Computed values

Q: What does r²SCAN give for Na on Al's site in zinc-blende AlP (F-43m) (remark: this charge state isn't settled)?
A: The shortest Na–P bond length, q = +1 is 2.75 angstrom and the off-center distance of the Na dopant, charge state +1 is 0.80 angstrom.

Q: What does DD-RSH-CAM give for Na on Ga's site in zinc-blende GaP (F-43m)?
A: The shortest Na–P bond length, q = 0 is 2.57 angstrom, the off-center distance of the Na dopant, charge state 0 is 0.42 angstrom, the shortest Na–P bond length, q = -1 is 2.52 angstrom, the off-center distance of the Na dopant, charge state -1 is 0.38 angstrom, the shortest Na–P bond length, q = -2 is 2.47 angstrom and the off-center distance of the Na dopant, charge state -2 is 0.07 angstrom.